First-principles data

With DFT-PBEsol, we obtain for monoclinic K4AgAuSbP (Cm, No. 8) a mean P-site bond distance (CN = 2) of 2.401 Å.